Simulation summary

ZrNbC (P3m1), 1 + 1 superlattice by SCAN+rVV10 → average volume per atom 15.3 Å3/atom
SmOBr (P4/nmm) by rev-vdW-DF2 (remark: doubtful: the average over energy may be far from the value at the Fermi level itself, and can even change the other way) → density of states N(E) averaged over approximately E_F ± 0.4 eV 2.026 states/eV per atom
tetragonal ordered Hf0.5Zr0.5NiSi2 (P4mm) by DFT-PBEsol → formation energy from the elements -0.73 eV atom⁻¹
monoclinic LuScNi2Al4 (C2/m), SL with (m, n) = (2, 2) by DFT-PBEsol → formation energy from the elements -0.66 eV atom⁻¹
monoclinic TiIrRh (P2/c), SL with (m, n) = (2, 2) by DFT-PBEsol → density of states N(E) averaged over approximately E_F ± 0.4 eV 0.688 states/eV per atom, G_VRH 134.7 GPa, aggregate Young's modulus Y (VRH) 345.4 GPa, polycrystalline Poisson's ratio ν (Hill average) 0.282, longitudinal wave velocity of the polycrystalline aggregate 5.752 km/s, transverse acoustic velocity v_T in polycrystalline form 3.171 km/s
rhombohedral Cr3Mo3Ge2 (R32), SL with (m, n) = (1, 1) by hybrid DFT (HSE06) → theoretical band gap E_g 0.00 eV
MnSeTe, free-standing 2D crystal, bilayer, 180° twist, Se on top of Se by r²SCAN+rVV10 (remark: doubtful) → work function 4.79 eV
tetragonal ordered ZnS0.5Te0.5 (I-42d) by DFT (r2SCAN) → formation energy from the elements -0.74 eV atom⁻¹